We ran r2SCAN+rVV10 on BaGe2TeSe4 [I4122] and found that its ρ_calc is 4.91 g/cm3 and its E_coh is 3.74 eV per atom.

We ran DFT (r2SCAN) on TaAlC2 [I-42d] and found that its ρ_calc is 7.29 g/cm3, its E_compound − E_competing phases is 344 meV/atom and its E_coh is 6.79 eV per atom.

We ran r2SCAN+rVV10 on Ag2GeO3 [P42/n] and found that its ρ_calc is 6.53 g/cm3, its E_compound − E_competing phases is 81 meV/atom and its E_coh is 4.11 eV per atom.

When Sr3PdH4O [P4/mmm] is calculated with r2SCAN+rVV10, the ρ_calc is 4.96 g/cm3, the E_compound − E_competing phases is 161 meV/atom, the E_coh is 3.52 eV per atom and the density of states at the Fermi level is 0.41 per eV per atom.

When monoclinic Zn2ZrTiN4 [Pc, no. 7] is calculated with DFT (r2SCAN), the ρ_calc is 5.89 g/cm3, the E_compound − E_competing phases is 34 meV/atom and the E_coh is 5.12 eV per atom.

When cubic GaN is calculated with DFT (r2SCAN), the ρ_calc is 6.11 g/cm3, the E_compound − E_competing phases is 7 meV/atom and the E_coh is 4.46 eV per atom. In experiments on it, the density is 6.095 g/cm³ (zincblende). In experiments on GaN (P63mc), the cohesive energy is 205.6 kcal/mol, or 4.458 eV per atom (atomization energy per formula unit).

When ReTcB4 [Pmmn] is calculated with DFT (r2SCAN), the ρ_calc is 10.04 g/cm3, the E_compound − E_competing phases is -3 meV/atom, the E_coh is 6.90 eV per atom and the density of states at the Fermi level is 0.21 per eV per atom.

When trigonal Ba3Rh [P-31m, no. 162] is calculated with r2SCAN+rVV10, the ρ_calc is 4.44 g/cm3 and the E_coh is 3.31 eV per atom.

When cubic GaVO4 [Pa-3, no. 205] is calculated with DFT (r2SCAN), the ρ_calc is 3.18 g/cm3, the E_compound − E_competing phases is 34 meV/atom and the E_coh is 5.44 eV per atom.

We ran DFT (PBEsol) on triclinic Ba2La2Ga9Al3Th2N18 [P1, no. 1] and found that its ρ_calc is 6.61 g/cm3.

We ran r2SCAN+rVV10 on monoclinic Ga5Al10Sb8As7 [C2, no. 5] and found that its ρ_calc is 4.54 g/cm3, its E_compound − E_competing phases is 40 meV/atom and its E_coh is 3.57 eV per atom.

We ran DFT (r2SCAN) on rhombohedral ScZr4C3ON [R3m, no. 160] and found that its ρ_calc is 6.28 g/cm3, its E_coh is 7.38 eV per atom and its density of states at the Fermi level is 0.274 per eV per atom.